r2SCAN+rVV10 run on a-Al2O3 with an OH site density of 7.2 sites/nm², reaction O-H* + MoCl5 → O-MoCl4* + HCl at a full inhibitor layer of bis(dimethylamino)dimethylsilane (bound by SiMe2(NMe2)2 + H* → SiC4H12N* + C2H7N; 1.8 per nm²), surface cell area 1.11 nm² (remark: one patch of a glass that a learned potential made; the slab has a lower form) finished: Bader partial charge on the reacting O atom in the transition-state structure = -1.21 e, Bader partial charge on the reacting H atom in the transition-state structure = 0.49 e, Bader partial charge on the reacting Mo atom in the transition-state structure = 2.14 e, Bader partial charge on the reacting Cl atom in the transition-state structure = -0.50 e
r2SCAN+rVV10 run on a-SiO2 with an OH site density of 4.1 sites/nm², reaction O-H* + HfCp2Cl2 → O-Hf(C5H5)2Cl* + HCl (HfCp2Cl2 = dichlorobis(cyclopentadienyl)hafnium) at a full inhibitor layer of bis(dimethylamino)dimethylsilane (bound by SiMe2(NMe2)2 + H* → SiC4H12N* + C2H7N; 2.1 per nm²), surface cell area 1.45 nm² (remark: an unconfirmed saddle; one patch of a glass that a learned potential made; the slab has a lower form) finished: Bader partial charge on the reacting O atom in the transition-state structure = -1.50 e, Bader partial charge on the reacting H atom in the transition-state structure = 0.48 e, Bader partial charge on the reacting Hf atom in the transition-state structure = 2.30 e, Bader partial charge on the reacting Cl atom in the transition-state structure = -0.56 e
r2SCAN+rVV10 run on a-HfO2 with an OH site density of 6.7 sites/nm², reaction O-H* + Hf(NMe2)4 → O-Hf(NMe2)3* + HNMe2 (Hf(NMe2)4 = tetrakis(dimethylamido)hafnium) at a full inhibitor layer of methanethiol (bound by MeSH + OH* → CH3S* + H2O; 3.3 per nm²), less one molecule per cell,, surface cell area 1.19 nm² (remark: one patch of a glass that a learned potential made) finished: Bader partial charge on the reacting O atom in the transition-state structure = -1.34 e, Bader partial charge on the reacting H atom in the transition-state structure = 0.57 e, Bader partial charge on the reacting Hf atom in the transition-state structure = 2.39 e, Bader partial charge on the reacting N atom in the transition-state structure = -1.25 e